Simulation summary

Within HISS, a neutral Se vacancy (site 4 of 5) in a sheet of TiSn₄S₅Se₅ (30-atom supercell) (remark: doubtful) is found to have an ionization potential (IP) of 6.57 eV.
Within optPBE-vdW, the (110) orthorhombic HgZnSeTe surface (Pmn2₁, no. 31) (slab thickness = 7.7 Å) is found to have an ionization potential (IP) of 5.53 eV.
the (001) tetragonal Ba₂HfS₂Se₂ surface (I4/mmm, no. 139) (slab thickness = 16.2 Å) was studied in r²SCAN, where its ionization potential (IP) equals 4.84 eV.
Within GGA-PBEsol, the (100) tetragonal NaMg₂AlS₄ surface (I4̄2m, no. 121) (slab thickness = 9.0 Å) is found to have an ionization potential (IP) of 6.12 eV.
Within r²SCAN, the (100) surface of YTaO4 (Pmn21) (5.3 Å film) is found to have an ionization potential (IP) of 6.30 eV.
A two-dimensional structure of Mg₂SeI₂ was studied in MS2, where its ionization potential (IP) equals 6.43 eV.
Within GGA-PBEsol, the (112̄0) rhombohedral PbSnPo₂ surface (R3̄m, no. 166) (slab thickness = 9.2 Å) is found to have an ionization potential (IP) of 4.37 eV.
Within LAK, a neutral P antisite on the As site in a sheet of AsP₅ (30-atom supercell) (remark: doubtful) is found to have an ionization potential (IP) of 5.44 eV.
Within GGA-PBEsol, the (010) monoclinic Sn₂Ge₃Se₄Te surface (Cm, no. 8) (slab thickness = 4.1 Å) is found to have an ionization potential (IP) of 4.81 eV.
Within DFT-LDA, a neutral Se vacancy (site 2 of 3) in a sheet of Hf2Pt2S3Se5 (36-atom cell) (remark: doubtful) is found to have an ionization potential (IP) of 5.74 eV.
A two-dimensional structure of monoclinic V₂MnBr₆ (C2/m, no. 12) (2-layer) was studied in r²SCAN (remark: not the ground state), where its ionization potential (IP) equals 5.26 eV.
Within r²SCAN, the (112̄0) trigonal InAl₂P₂Sb surface (P3m1, no. 156) (slab thickness = 8.1 Å) is found to have an ionization potential (IP) of 5.12 eV.
the (100) monoclinic InGa₅N₆ surface (C2, no. 5) (slab thickness = 9.7 Å) was studied in TASK, where its ionization potential (IP) equals 5.77 eV.
Within DFT-LDA, the (112̄0) trigonal CdHgSSe surface (P3m1, no. 156) (slab thickness = 6.4 Å) is found to have an ionization potential (IP) of 5.80 eV.
A (112̄0) thin film of In₂Ga₂P₃As (≈10-Å-thick layer, indices in the ordered crystal's lattice basis) was studied in r²SCAN, where its ionization potential (IP) equals 5.33 eV.
Within GGA-PBEsol, the (112̄0) trigonal Ga₄NP₂As surface (P3m1, no. 156) (slab thickness = 7.4 Å) is found to have an ionization potential (IP) of 5.23 eV.
Within HSE, the (112̄0) trigonal MoZnInF₆ surface (P312, no. 149) (slab thickness = 8.2 Å) is found to have an ionization potential (IP) of 5.91 eV.
Within r²SCAN, the (100) LuVO₃ perovskite surface (slab thickness = 8.3 Å) is found to have an ionization potential (IP) of 3.74 eV.
Within HISS, a two-dimensional structure of CoAlCl₆ is found to have an ionization potential (IP) of 9.15 eV.
Within HSE, the (100) orthorhombic RbTl₂F₇ surface (Cmmm, no. 65) (slab thickness = 10.3 Å) is found to have an ionization potential (IP) of 9.76 eV.
the (100) tetragonal AgBGeO₄ surface (I4̄, no. 82) (slab thickness = 12.1 Å) was studied in GGA-PBEsol, where its ionization potential (IP) equals 5.32 eV.
Within GGA-PBEsol, the (010) monoclinic PbCuF₄ surface (C2/m, no. 12) (slab thickness = 11.5 Å) is found to have an ionization potential (IP) of 6.98 eV.
A two-dimensional structure of Ga₈Te₃Se₅ was studied in LDA+SOC (remark: doubtful), where its ionization potential (IP) equals 5.56 eV.
the (100) tetragonal SrCaCr₂O₈ surface (I4̄m2, no. 119) (slab thickness = 11.1 Å) was studied in HSE, where its ionization potential (IP) equals 8.31 eV.